When Pt₃NiLa₃ (Imm2, No. 44) is calculated with r2SCAN, the electric field gradient V_zz at Ni is 3.95 ×10²¹ V/m², the asymmetry parameter η of the Ni EFG tensor is 0.96, the Ni quadrupolar coupling magnitude is 15.5 MHz and the highest NQR transition frequency for Ni is 8.86 MHz. We ran r2SCAN on Ga₂Rh₃Y (P6/mmm, No. 191) and found that its electric field gradient V_zz at Y is 3.14 ×10²¹ V/m², its asymmetry parameter η of the Y EFG tensor is 0.00, its electric field gradient V_zz at Rh is 7.18 ×10²¹ V/m², its asymmetry parameter η of the Rh EFG tensor is 0.99, its electric field gradient V_zz at Ga is -8.41 ×10²¹ V/m² and its asymmetry parameter η of the Ga EFG tensor is 0.00.